Simulation summary

When Pb2SiGe2 (R3m) (on the lattice of Sn2SiGe2) is calculated with GGA-PBEsol, the DOS near E_F (about ±0.2 eV) is 0.243 states/eV per atom. When tetragonal NbPt8 (I4/mmm, No. 139) is calculated with GGA-PBEsol, the DOS near E_F (about ±0.2 eV) is 0.868 states/eV per atom. When tetragonal Mo5Pd (P4/mmm, No. 123) is calculated with revTPSS, the DOS near E_F (about ±0.2 eV) is 1.050 states/eV per atom. When tetragonal Hf4Ru3Zn (P4/mmm, No. 123) (at a pressure of 4 GPa) is calculated with r²SCAN, the DOS near E_F (about ±0.2 eV) is 0.218 states/eV per atom. We ran r²SCAN on hexagonal Ta6FeAlGa (P-6, No. 174) and found that its DOS near E_F (about ±0.2 eV) is 0.551 states/eV per atom. When rhombohedral Zr4N3 (R3m, No. 160) is calculated with GGA-PBEsol (remark: doubtful: the average over energy may be far from the value at the Fermi level itself, and can even change the other way), the DOS near E_F (about ±0.2 eV) is 0.627 states/eV per atom. When TaMn2Ga (P4/mmm) is calculated with rMS-RPBEl, the DOS near E_F (about ±0.2 eV) is 0.506 states/eV per atom, the mean Fermi velocity ⟨v_F⟩ is 2.829 10⁵ m/s, the spin polarisation near the Fermi level is -55.23 % and the highest spin moment of any atom is 1.405 μB. When rhombohedral Mn3Pt2Fe3 (R-3m, No. 166) (at a pressure of 4.5 GPa) is calculated with r²SCAN (remark: not the ground state), the DOS near E_F (about ±0.2 eV) is 0.482 states/eV per atom, the spin polarisation near the Fermi level is -46.18 % and the highest spin moment of any atom is 3.613 μB. When monoclinic Mg3Y2Co2 (C2/m, No. 12) (under biaxial strain of +4.5% in the (010) plane) is calculated with mBEEF, the DOS near E_F (about ±0.2 eV) is 0.746 states/eV per atom. When Co2Pt2NiAl (C2/m) (-3% uniaxial strain along [001]) is calculated with r²SCAN (remark: doubtful: the cells may be in different spin or electronic states, so their differences needn't come from the stated change), the DOS near E_F (about ±0.2 eV) is 0.785 states/eV per atom, the spin polarisation near the Fermi level is -56.16 % and the highest spin moment of any atom is 1.864 μB. When tetragonal VNi (P4/mmm, No. 123) is calculated with r²SCAN, the DOS near E_F (about ±0.2 eV) is 0.864 states/eV per atom and the mean Fermi velocity ⟨v_F⟩ is 3.802 10⁵ m/s. We ran HSE03 on monoclinic Fe3Ni7 (C2/m, No. 12) ((001) in-plane biaxial strain of +4.5%, no out-of-plane cell relaxation) and found that its DOS near E_F (about ±0.2 eV) is 0.233 states/eV per atom, its spin polarisation near the Fermi level is 4.58 % and its highest spin moment of any atom is 3.544 μB. We ran GGA-PBEsol on hexagonal CoCd (P6/mmm, No. 191) (120° spin structure) and found that its DOS near E_F (about ±0.2 eV) is 1.299 states/eV per atom and its highest spin moment of any atom is 0.756 μB. We ran r2SCAN+SOC on VMoNi8 (P4/m) (+1.6% uniaxial strain along [100]) and found that its DOS near E_F (about ±0.2 eV) is 1.090 states/eV per atom. We ran LDA on tetragonal BaMgAg (P4/nmm, No. 129) and found that its DOS near E_F (about ±0.2 eV) is 0.809 states/eV per atom. When a 2D sheet of TaMoS2Se2 (uniaxially strained by +4% along a shortest lattice vector) is calculated with WC, the DOS near E_F (about ±0.2 eV) is 0.502 states/eV per atom. When tetragonal Hf3FeIr2 (P4/mmm, No. 123) ((001) in-plane biaxial strain of +2.4%, no out-of-plane cell relaxation) is calculated with SOGGA (remark: doubtful), the DOS near E_F (about ±0.2 eV) is 0.666 states/eV per atom. When trigonal Fe3Co4Mn3 (P3m1, No. 156) is calculated with r²SCAN, the DOS near E_F (about ±0.2 eV) is 0.914 states/eV per atom, the spin polarisation near the Fermi level is -67.63 % and the highest spin moment of any atom is 3.675 μB. We ran LDA on monoclinic PbTeS4 (P2/m, No. 10) and found that its DOS near E_F (about ±0.2 eV) is 0.253 states/eV per atom. We ran GGA-PBEsol on Pd4AuIn (C2/m) and found that its DOS near E_F (about ±0.2 eV) is 0.484 states/eV per atom. We ran r²SCAN on CaRuPb2O6 (R-3) (+4.5% uniaxial strain along [1-100], other dimensions held) and found that its DOS near E_F (about ±0.2 eV) is 0.216 states/eV per atom, its spin polarisation near the Fermi level is 99.38 %, its highest spin moment of any atom is 1.335 μB and its uniaxial stress (tension positive) is 6.032 GPa. When cubic CaCu (Pm-3m, No. 221) (at the lattice parameters of CaZn) is calculated with mBEEF, the DOS near E_F (about ±0.2 eV) is 0.822 states/eV per atom and the mean Fermi velocity ⟨v_F⟩ is 5.835 10⁵ m/s. When Gd2CuO4 (I4/mmm) is calculated with r²SCAN, the DOS near E_F (about ±0.2 eV) is 0.098 states/eV per atom, the spin polarisation near the Fermi level is -3.82 % and the highest spin moment of any atom is 6.746 μB. We ran LAK on rock-salt titanium carbide (Fm-3m, No. 225) ([110] axis strained uniaxially by +0.5%) and found that its DOS near E_F (about ±0.2 eV) is 0.118 states/eV per atom.